MgBr2/antimonene bilayer; HSE06 with r²SCAN's spin-orbit shift; calculated band gap of antimonene 1.47 eV; calculated band gap of MgBr2 5.90 eV
WSi2N4/CdI2 bilayer; HSE06 with r²SCAN's spin-orbit shift; calculated band gap of CdI2 3.12 eV; calculated band gap of WSi2N4 2.73 eV
WSeTe/MoTe2 bilayer; HSE06 with r²SCAN's spin-orbit shift; calculated band gap of MoTe2 1.37 eV; calculated band gap of WSeTe 1.49 eV
HfNCl/PtTeS bilayer; HSE06 with r²SCAN's spin-orbit shift; calculated band gap of PtTeS 1.23 eV; calculated band gap of HfNCl 3.37 eV
PtSe2 on Bi2Se3; HSE06 with r²SCAN's spin-orbit shift; calculated band gap of Bi2Se3 0.915 eV; calculated band gap of PtSe2 1.74 eV
MoS2 on SnS; HSE06 with r²SCAN's spin-orbit shift; calculated band gap of SnS 2.13 eV; calculated band gap of MoS2 2.07 eV
SnS2/WTeSe bilayer; HSE06 with r²SCAN's spin-orbit shift; calculated band gap of WTeSe 1.49 eV; calculated band gap of SnS2 2.46 eV
WTeS on WSe2; HSE06 with r²SCAN's spin-orbit shift; calculated band gap of WSe2 1.72 eV; calculated band gap of WTeS 1.65 eV
BiITe on MoS2; HSE06 with r²SCAN's spin-orbit shift; calculated band gap of MoS2 2.07 eV; calculated band gap of BiITe 1.17 eV
PtTeSe/MoSSe bilayer; HSE06 with r²SCAN's spin-orbit shift; calculated band gap of MoSSe 1.94 eV; calculated band gap of PtTeSe 1.13 eV
WTe2/MoxW1−xS2 (x = 0.25) bilayer; HSE06 with r²SCAN's spin-orbit shift; calculated band gap of Mo0.25W0.75S2 2.05 eV; calculated band gap of WTe2 1.14 eV
MoSi2N4/MoxW1−xS2 (x = 0.75) bilayer; HSE06 with r²SCAN's spin-orbit shift; calculated band gap of Mo0.75W0.25S2 2.06 eV; calculated band gap of MoSi2N4 2.40 eV
MoxW1−xTe2 (x = 0.25)/SnS bilayer; HSE06 with r²SCAN's spin-orbit shift; calculated band gap of SnS 2.13 eV; calculated band gap of Mo0.25W0.75Te2 1.22 eV
CdCl2/Cu2WS4 bilayer; HSE06 with r²SCAN's spin-orbit shift; calculated band gap of Cu2WS4 2.48 eV; calculated band gap of CdCl2 5.39 eV
BN/WTeS bilayer; HSE06 with r²SCAN's spin-orbit shift; calculated band gap of WTeS 1.65 eV; calculated band gap of BN 5.65 eV
InOBr/In2Se3-down bilayer; HSE06 with r²SCAN's spin-orbit shift; calculated band gap of In2Se3-down 1.50 eV; calculated band gap of InOBr 3.65 eV